Calculated properties

Task: estimate the GFN1-xTB (tight binding) result for In4N3As [Pmm2].
Answer: mean atomic volume 19.1 Å3/atom

Task: estimate the DFT (r2SCAN) result for CdAs2 [I4122].
Answer: mean atomic volume 25.5 Å3/atom

Q: What does DFT-PBEsol give for intermetallic NbV2Au9 [P-3m1]?
A: The mean atomic volume is 16.9 Å3/atom.

Task: estimate the r2SCANh+SOC result for BiAlO3 [Cm].
Answer: mean atomic volume 11.9 Å3/atom